Calculated properties

| crystal | space group | case | functional | remark | result |
|---|---|---|---|---|---|
| 4H-SiC | P6₃mc, No. 186 | defect pair of the hydrogen interstitial and a phosphorus dopant on a silicon site, h configuration on the Si sublattice, M(q = +2) = 0 μ_B, M(q = +1) = 1 μ_B, with the q = +2 state metastable | HSE06 hybrid DFT | one charge is never the lowest (negative U); the pair isn't bound at some charges; from an extrapolated curve; such values missed their lab check | lattice relaxation energy in charge state +1, starting from the relaxed structure of charge state +2 1.65 eV |
| monolayer of SnSe₂ stacked on an identically oriented ZrSe₂ monolayer in the AbC AbC arrangement | - | registry given bottom first, anions in caps, strained to a shared lattice constant a | HSE06 on r2SCAN+rVV10 geometries | not checked against measurements | valence band maximum at the Γ point with respect to the top-surface vacuum level -6.249 eV; wavefunction weight on layer 1 from the bottom at the valence band edge E_v 98 %; wavefunction weight on layer 2 from the bottom at the valence band edge E_v 2 %; vacuum-aligned CBM at M (top-side vacuum reference) -5.148 eV; contribution of layer 1 from the bottom to the conduction band minimum 50 %; contribution of layer 2 from the bottom to the conduction band minimum 50 % |
| fluorinated ZnO(101̄0) in the wurtzite structure, 11.9×10¹⁴ F/cm² | - | ligand transfer F* + AlH(CH3)2 → H* + AlF(CH3)2, which hands H to a top Zn atom (originally bonded to 4 F and 1 O), surface area of 1.34 nm² per cell | HSE06-D3(BJ)//r2SCAN+rVV10 | not checked against measurements; the surface is metastable, as it has a lower form | E_ads before reaction (negative = bound) -2.07 eV; energy of reaction between the separated reactants and the separated products -0.73 eV; E(adsorbed products) − E(separated reactants) -2.60 eV; energy change on desorption of the gaseous product 1.87 eV; ΔE_rxn (separated reactants → separated products, lowest-energy surface configuration found) -0.87 eV |
| a-InGaZnO₄ | - | O atom (neighbours Ga at 1.91 Å (which has 5 O), Zn at 2.11 Å (4 O), In at 2.12 Å (6 O), In at 2.44 Å (6 O)), defect-free, melt-quenched sample 7, broadened by 1 eV, energy scale aligned to the experimental peak of ZnO | r2SCAN with half a core hole | not checked against measurements; a learned potential made the glass | cross section at the 1st of 2 maxima in the O K-edge NEXAFS spectrum 1.16 Mb; cross section at the 2nd of 2 maxima in the O K-edge NEXAFS 0.32 Mb |
| a-Al₂O₃ (7.2 OH/nm²) | - | surface O atom (bonded to H and Al, and to Al of the adsorbate; 0.5 Å below the adsorbate-free surface's top heavy atom) beside intact adsorbed AlMeCl2, surface coverage 0.90 nm⁻² | HSE06 ΔSCF on r2SCAN+rVV10 geometries | its lab check passed, but had no case like this; one small patch, and a learned potential made the glass; the surface is metastable, as it has a lower form | O 1s core ionization energy (relative to the vacuum level of the surface with no adsorbate, calibrated using one experimental peak) 538.13 eV; oxygen 1s core-electron binding energy shift (ΔCEBE) from the same level in the substrate 2.14 eV |
| amorphous oxide with a metal composition of In:Ga:Zn = 2:2:1 | - | O atom (bonded to 1 Ga and 2 Zn at 1.83 to 1.93 Å), non-defective cell, melt-quench realization 7 | r2SCAN with semicore states | such values missed their lab check; a learned potential made the glass | ¹⁷O quadrupole coupling C_Q (eQV_zz/h) 4.73 MHz |
| the gas-phase dissociation CoCp(C2H4)⁺ → Co(C2H4)⁺ + Cp | - | - | ωB97M-V//ωB97X-D3(BJ) | not checked against measurements | ΔE_diss(0 K) 3.24 eV |
| fluorine incorporated in place of oxygen in an amorphous oxide of In, Ga and Zn in the atomic ratio 3:1:2 | - | O site, first-shell In at 2.10, 2.18, 2.21 and 2.27 Å in the undefected cell | DD-PBE0 | a learned potential made the glass; not checked against measurements; one site in one model; includes a lasting rearrangement of the glass | (-1/+1) defect level below the bottom of the conduction band -1.04 eV |
| gaseous SiCl2(NH3) | - | name: amminedichlorosilicon | ωB97X-D3(BJ) | - | center–ligand internuclear distance R(Si–Cl) 2.138 angstrom; Si–N separation 2.035 angstrom; chlorine–silicon–chlorine angle 100 °; Cl–Si–N angle 88 ° |
| Li₂AgSn | F4̄3m, No. 216 | relaxed using the r2SCAN functional | LAK | - | average Fermi velocity 11.0 ×10⁵ m/s |
| CaC2-type YC₂ | - | grain-boundary-free, perfectly rough surfaces (p = 0), orientationally averaged | PBEsol + a Boltzmann size-effect model | not checked against measurements; its bulk resistivity comes from a calculation that missed its lab check | resistivity of a 5 nm wide square wire at 295 K 33.2 μΩ-cm; resistivity of a 10 nm wide square wire at 295 K 22.9 μΩ-cm; resistivity of a 20 nm wide square wire at 295 K 17.7 μΩ-cm; resistivity of a 50 nm wide square wire at 295 K 14.8 μΩ-cm |
| asymmetric 43° boundary between (6̄ 4 2 11)- and (3 2̄ 1̄ 1̄)-terminated grains of hcp Ru | - | - | r2SCAN meta-GGA | not checked against measurements | grain-boundary energy γ_GB 2.16 J/m² |
| amorphous indium-gallium oxide (1:5 In:Ga) | - | O atom (bonded to 1 In and 2 Ga; 3.43 Å from the defect) at interstitial H (charge -1; as a hydroxyl; nearest metals Ga at 2.4 Å, Ga at 2.4 Å, In at 2.5 Å, In at 2.6 Å and Ga at 3.0 Å) | HSE06 on r2SCAN geometries | such values missed their lab check; a learned potential made the glass; metals trap two of the electrons, and in HSE06 such forms are almost never as stable as charge +1 | ¹⁷O quadrupole coupling C_Q (eQV_zz/h) 4.63 MHz |
| AlN | P6₃mc, No. 186 | cleavage along a (101̄0) plane decorated with Li interstitials, wurtzite-type, 1 Li per 4 planar primitive cells (1.62 at./nm²), electrically neutral cell, fracture through the 1.79 Å gap between atomic planes, Al and N in the outermost layer of each face | r2SCAN meta-GGA | - | largest magnetic moment on any atom after rigid separation by 1.4 Å 0.04 Bohr magnetons; largest magnetic moment on any atom after rigid separation by 2.2 Å 0.05 Bohr magnetons; largest site magnetic moment with the two halves moved rigidly far apart 0.06 Bohr magnetons |
| InP | - | iridium dopant on an indium site, μ_tot(q = +1) = 1 μB, μ_tot(q = 0) = 2 μB | HSE06 + one-dimensional multiphonon theory | the spin is unsure; from an extrapolated curve; other routes probably dominate; such values missed their lab check badly, and real capture can be far faster | electron trapping cross-section at room temperature, direct multiphonon mechanism, trap charge +1 before capture 2.5e-24 cm²; electron trapping cross-section at 450 K, direct multiphonon mechanism, trap charge +1 before capture 2.2e-23 cm²; direct multiphonon electron capture coefficient at room temperature for the defect in charge state +1 1e-16 cm³/s; E_a of the electron capture cross section around 300 K, defect initially in charge state +1 0.15 eV; direct nonradiative multiphonon hole capture cross section at room temperature, initial charge state 0 3.4e-19 cm²; direct nonradiative multiphonon hole capture cross section at T = 150 K, initial charge state 0 3.6e-21 cm² |
| NH₃-induced splitting of Ga(OH)₂(H₂O)-NHGa(OH)₂(H₂O) (GaN model cluster) at its Ga–N bond under aqueous conditions | - | microsolvated by 3 extra waters, 1 mol/L etchant, metal binds the entering ligand first | ωB97M-V/SMD//B3LYP-D4 | this method missed its lab check; includes the metal's uptake of water; the metal may hold too few waters; forms with a further bridge, which can be much lower, were left out | electronic energy change on forming the reactant complex from the isolated reactants -102.0 kJ/mol; relative electronic energy of TS1 (Ga–N bond forming, separated reactants = 0) -57.5 kJ/mol; electronic energy change from separated reactants to the intermediate in which the metal has gained a ligand other than water and the bond is still intact -97.1 kJ/mol; second-step (Ga–N bond scission) transition-state electronic energy relative to the reactants at infinite separation -42.3 kJ/mol; E_el(product complex) − E_el(separated reactants) -106.8 kJ/mol |
| gas-phase reaction SiI3OC(CH3)(CHC(CH3)(O)) → SiIOC(CH3)(CHC(CH3)(O)) + I2 | - | - | ωB97M-V//PBE0-D3(BJ) | not checked against measurements | reaction enthalpy Δ_rH at T = 298 K 176.5 kJ/mol |
| amorphous oxide with a metal composition of In:Ga:Zn = 1:3:2 | - | O atom (bonded to 2 Ga and 2 Zn; 3.79 Å from the defect) at an O vacancy holding one H (charge -1; as H on metal; the missing O was bonded to 2 In, 1 Ga and 1 Zn; nearest metals In at 2.0 Å, In at 2.2 Å, Ga at 2.2 Å, Zn at 2.3 Å and Ga at 3.5 Å) | LAK on r2SCAN geometries | such values missed their lab check; a learned potential made the glass; metals trap two of the electrons, and in HSE06 such forms are almost never as stable as charge +1; the sign means little, as η is near 1 | ¹⁷O quadrupole coupling C_Q (eQV_zz/h) 3.04 MHz |
| MgO | - | phosphorus dopant on an oxygen site, energetically preferred configuration in each charge state | HSE06 hybrid DFT | not checked against measurements | (-1/0) defect level above the top of the valence band 3.14 eV; dε(0/-1)/dP, referenced to the VBM 26 meV/GPa; pressure derivative of the (0/-1) level depth below the conduction-band minimum 39 meV/GPa |
| α-quartz SiO₂ | - | defect pair of an oxygen interstitial and a carbon dopant on a silicon site, charge 0, atom: Si with 4 O at 1.61 to 1.66 Å, 2.7 Å from the defect | PBEsol ΔSCF on r2SCAN geometries | such values missed their lab check; the frozen core may make Si's shifts 10 to 20% too large | Si 2p core-level shift relative to the perfect crystal 0.26 eV |
| freestanding (100)-oriented monoclinic HfO₂ (P21/c) thin film with a thickness of 6 cation layers | - | NH-for-O exchange at a coverage of 2 per 27 Å² on each surface | one-shot HSE06 on r2SCAN+rVV10 orbitals and geometries | not checked against measurements; sensitive to the arrangement of H | change in ionization potential relative to the bare film (from the bulk VBM, averaged over both surfaces) -1.77 eV |
| gaseous NbCl5(OH2) | - | name: aquapentachloroniobium | ωB97X-D3(BJ) | - | shortest distance from the central niobium atom to a ligand chlorine atom 2.234 angstrom; center-to-ligand d_max(Nb–Cl) 2.330 angstrom; Nb–O separation 2.328 angstrom; smallest angle between two Nb–Cl bonds at the same Nb atom 88 °; largest ∠Cl–Nb–Cl 166 °; smallest angle between Nb–Cl and Nb–O bonds at the same Nb atom 79 ° |
| a-In₂O₃ | - | H atom (neighbours In at 1.83 Å (which has 5 O), In at 1.96 Å (5 O); nearest O at 2.52 and 2.53 Å) at an O vacancy holding one H (charge -1; as H on metal; the missing O was bonded to 3 In; nearest metals In at 1.4 Å, In at 1.9 Å, In at 2.3 Å, In at 3.1 Å and In at 3.8 Å) | HSE06 on r2SCAN geometries | such values missed their lab check, which had only other elements; a learned potential made the glass; metals trap two of the electrons, and in HSE06 such forms are almost never as stable as charge +1 | electric quadrupole coupling constant C_Q of the ²H nucleus 0.065 MHz; η (EFG) 0.23 |
| isolated neutral Ne–Ir diatomic system | - | head-on approach along the lowest potential curve found, at the stated c.m. energy | scalar-relativistic PBE0 | not checked against measurements | distance of closest approach at 300 eV 0.732 angstrom; distance of closest approach at 1000 eV 0.520 angstrom; distance of closest approach at 3000 eV 0.3562 angstrom |
| ScSi(131) surface | Cmcm, No. 63 | outer planes as cut: Sc/Si/Si/Sc at depths of 0.0/0.3/0.4/0.7 Å, axes: 4.0 × 9.9 × 3.7 Å | RPBE//rev-vdW-DF2 | not checked against measurements | γ_surf 1.32 J/m² |
| β-Si₃N₄(0001) surface with 6.0 NH₂ and 6.0 NH groups per nm² | - | C atom (in a molecule with no bond to the surface; bonded to 2 O and C) of intact adsorbed acetic acid, surface coverage 0.67 nm⁻² | r2SCAN on r2SCAN+rVV10 geometries | - | ground-state Bader charge of C 1.65 e |
| amorphous indium-gallium oxide (3:1 In:Ga) | - | O atom (bonded to 1 In and 2 Ga; 2.74 Å from the defect) at an O vacancy holding one H (charge -1; as H on metal; the missing O was bonded to 1 In and 2 Ga; nearest metals Ga at 1.8 Å, In at 2.0 Å, Ga at 2.7 Å, Ga at 3.0 Å and Ga at 3.5 Å) | r2SCAN meta-GGA | such values missed their lab check; a learned potential made the glass; it may ionize in a larger cell; metals trap two of the electrons, and in HSE06 such forms are almost never as stable as charge +1 | ¹⁷O quadrupole coupling C_Q (eQV_zz/h) 5.89 MHz; η (EFG) 0.47 |
| Ca₂Pd₃Sb₄ | I4/mmm, No. 139 | relaxed using the r2SCAN functional | r2SCAN + Boltzmann transport with a constant mean free path | not checked against measurements | orbital contribution to the transverse MR ratio (3-axis avg., B·λ = 100 T·nm) 4.6 %; orbital contribution to the transverse MR ratio (3-axis avg., B·λ = 1000 T·nm) 87 %; longitudinal orbital MR (three-axis average, field × mean free path = 100 T nm) 1.5 %; longitudinal orbital MR (three-axis average, field × mean free path = 1000 T nm) 16 % |
| amorphous oxide with a metal composition of In:Ga:Zn = 1:1:4 | - | O atom (bonded to 1 In and 3 Zn at 1.96 to 2.22 Å), non-defective cell, melt-quench realization 1 | LAK on r2SCAN geometries | such values missed their lab check; a learned potential made the glass | ¹⁷O quadrupole coupling C_Q (eQV_zz/h) -3.36 MHz |
| PF* → F* + P* on Al/Ir-terminated IrAl(110) | - | - | r2SCAN+rVV10//rev-vdW-DF2 | not checked against measurements; an adsorbate has partly split | ΔE_rxn (species adsorbed separately) 0.07 eV |
| gaseous Hf(NMe2)(OEt) | - | name: (dimethylamido)(ethoxo)hafnium | binary-encounter-Bethe (BEB) theory on Hartree-Fock orbitals with an ωB97M-V threshold | not checked against measurements; Hartree-Fock's electronic state may differ from DFT's | total electron impact ionisation cross-section at 50 eV 18.9 Å²; total electron impact ionisation cross-section at 70 eV 19.8 Å²; total electron impact ionisation cross-section at 100 eV 19.1 Å²; total electron impact ionisation cross-section at 200 eV 15.1 Å²; total electron impact ionisation cross-section at 500 eV 8.87 Å²; total electron impact ionisation cross-section at 1000 eV 5.38 Å² |
| F-adsorbed Al(110) (θ = 26.7 F/nm², initially adsorbate-free surface) | - | surface area of 0.90 nm² per cell | rev-vdW-DF2//r2SCAN+rVV10 | a rebuilt layer, which a real surface needn't reach; r2SCAN+rVV10 missed its lab check on level shifts | work function Φ 3.46 eV; work function shift with respect to the unmodified surface -0.80 eV |